Simulation summary

Formula	Space group	Method	Mean nearest-neighbour (NN) distance of yttrium for a coordination number of 7 [Å]	Mean nearest-neighbour (NN) distance of lutetium for a coordination number of 7 [Å]
monoclinic Lu3YSi4	#8	DFT (r2SCAN)	2.950	2.939